hybrid DFT (HSE06) run on InMg2NaSe4 in I-42m, (100) face, 12.5 Å film finished: mean nearest-neighbour distance = 2.563 Å, distance between the top and bottom atomic planes of the slab = 12.45 Å, closest atom–atom distance = 2.441 Å
hybrid DFT (HSE06) run on Ge3Se2Te in P3m1, Cl_Se center (site 1 of 2), 1 in 8 finished: computed largest eigenvalue gap in the neighborhood of the Fermi level = 0.603 eV, computed electronic gap between occupied and empty levels = 0.000 eV
DFT (LDA) run on ordered AlAs0.5Sb0.5 in R-3m finished: mean density of states in a window of roughly ±0.2 eV centred on EF = 0.375 states/eV per atom, avg. Fermi velocity vF = 8.328 10⁵ m/s
DFT-PBEsol run on FePd3 in I4/mmm, neutral Pd vacancy (site 3 of 3), 32-atom cell finished: mean density of states in a window of roughly ±0.4 eV centred on EF = 0.872 states/eV per atom, spin polarization P close to the Fermi level = -38.19 %, net spin magnetisation per cell = 33.15 μ_B, max. atomic spin moment ms = 3.325 μ_B
hybrid DFT (HSE06) run on ordered Ta0.1Nb0.9 in P4/mmm, (101) face, 12.8 Å film (remark: doubtful: it includes the strain energy of another functional's geometry) finished: γ_surf = 2.45 J m⁻²
DFT-PBEsol run on L21 GaMnCo2, Ti_Ga center, 1 in 8 finished: cell parameter a = 5.646 Å, average nearest-neighbor distance at the 8-coordinate dopant site = 2.427 Å, volumetric strain based on volume per atom = 0.724 %
SevenNet-l3i5 (machine-learned potential) run on CrMgRb2H6 in P-3m1 finished: atomic volume = 16.8 Å3/atom
r2SCAN+D3(BJ) run on Ti3ZrS4Se4 in Cm finished: average distance from Zr to its 6 nearest neighbors = 2.590 Å, average distance from Ti to its 6 nearest neighbors = 2.497 Å
SevenNet-0 (machine-learned potential) run on GaPbF5 in C2/c finished: atomic volume = 16.6 Å3/atom
DFT-PBEsol run on MgHfZn11 in P-1, Cd substituting for Zn (site 5 of 7), 1 in 22 finished: mean density of states in a window of roughly ±0.4 eV centred on EF = 0.236 states/eV per atom
hybrid DFT (HSE06) run on Ca2FeMoO6 in P21/c, (010) surface, 5.5 Å film finished: total magnetic moment per atom = 0.40 μB per atom
DFT (r2SCAN) run on NbWS2Te2, Se substituting for S (next to 2 Nb and 1 W) in a sheet, 1 in 12 (remark: doubtful: the cells may differ in a second way, such as a distortion that only some of them made, so their differences needn't come from the stated change) finished: substitution energy E_sub = 0.51 eV
MVS run on LaPtInGa2 in P4/nmm finished: mean density of states in a window of roughly ±0.4 eV centred on EF = 0.414 states/eV per atom
OFR2 run on Ti3Ge in Pm-3n finished: mean density of states in a window of roughly ±0.4 eV centred on EF = 1.386 states/eV per atom
DFT (r2SCAN) run on Zn2Hg2SeTe3 in P3m1, (11-20) face, 10.9 Å film finished: IP = 5.36 eV
DFT-PBEsol run on ordered Mg0.25Hg0.75Te in Pmn2_1, neutral Vac_Te center (site 2 of 3), 32-atom cell, from the pure elements finished: defect formation energy = 1.75 eV